Simulation summary

Within DFT (r2SCAN), ilmenite-type MgGeO3 is found to have an orientationally averaged effective hole mass (harmonic average) of 1.935 m_0.